amorphous InGaZnO4 (cooled at 270 K/ps), O atom (bonded to 1 In, 1 Ga and 1 Zn; 2.79 Å from the defect) at an O vacancy holding one H (charge -1; as H on metal; the missing O was bonded to 2 In and 1 Ga; nearest metals Zn at 1.5 Å, In at 1.9 Å, Zn at 2.1 Å, Zn at 2.6 Å and Ga at 3.0 Å) / HSE06 on r2SCAN geometries (remark: such values missed their lab check; a learned potential made the glass; metals trap two of the electrons, and in HSE06 such forms are almost never as stable as charge +1; includes a lasting rearrangement of the glass) / C_Q(¹⁷O) 6.37 MHz